DFT results

harmonic transition-state theory on rev-vdW-DF2 gives the reaction (Cp)* → cyclo[CCHCHCHCH]* + H* on Si-terminated C49-TiSi2(021) (axes a < c < b) (remark: this method missed its lab check on barriers) a decadic logarithm of the forward rate coefficient in s⁻¹ at 200 °C of 5.6, a decadic logarithm of the forward rate coefficient in s⁻¹ at 300 °C of 7.0, a decadic logarithm of the forward rate coefficient in s⁻¹ at 400 °C of 7.9 and a log10 of the backward rate constant in site⁻¹ s⁻¹ at 300 °C and unit coverages of 3.9.

r2SCAN with half a core hole gives an O atom (of a hydroxyl; neighbours Zn at 1.92 Å (which has 4 O), Zn at 1.99 Å (5 O); H at 0.964 Å; 0.96 Å from the defect) at interstitial H (charge +1; as a hydroxyl; nearest metals Zn at 2.4 Å, Zn at 2.5 Å, Zn at 2.7 Å, Ga at 3.1 Å and Ga at 3.1 Å) in amorphous In-Ga-Zn-O (In:Ga:Zn = 1:2:1) (1 eV broadening, energy scale calibrated to ZnO's measured peak) (remark: such values missed their lab check; a learned potential made the glass) an O K-edge absorption threshold (taken at a cross-section of 0.25 Mb) of 533.61 eV, an O K-edge XAS intensity-weighted average energy (IWAE, 528–548 eV) of 539.92 eV and a X-ray energy at which the O K-edge absorption has its only peak of 536.9 eV.

DFT-r2SCAN gives substitutional germanium on the lead site in tetragonal lead titanate in P4mm, #99 a closest germanium–oxygen distance, charge state +2 of 1.80 Å, an off-center displacement of Ge (charge state +2) of 1.32 Å, a closest germanium–oxygen distance, charge state +1 of 1.91 Å, an off-center displacement of Ge (charge state +1) of 0.80 Å, a closest germanium–oxygen distance, charge state 0 of 2.10 Å and an off-center displacement of Ge (charge state 0) of 0.50 Å.

RPBE on r2SCAN geometries predicts that Rh on Zr's site in amorphous Cu50Zr50 (mean over sites) (remark: not checked against measurements; a learned potential made the glass; only 1 site gave a value) has a ΔE$_{sub}$, reference: bulk Rh, bulk Zr of -0.51 eV.